With r2SCAN, we obtain for a Zn atom (bonded to 4 O; 3.59 Å from the defect) at an O vacancy holding one H (charge -1; as H on metal; the missing O was bonded to 2 In and 1 Zn; nearest metals In at 2.1 Å, In at 2.1 Å, Zn at 2.2 Å, Zn at 2.7 Å and Zn at 3.6 Å) in low-density amorphous InGaZnO₄ (4.75 g/cm³) (remark: not checked against measurements; a learned potential made the glass; metals trap two of the electrons, and in HSE06 such forms are almost never as stable as charge +1; without the cell's charged background, about 0.2 eV higher per unit of positive charge; with the core hole its sign may differ) an initial-state Zn 1s binding-energy shift (relative to its element's mean in the defect-free film) of -0.17 eV and an initial-state Zn 1s binding-energy shift (relative to the same atom without the defect) of -0.25 eV.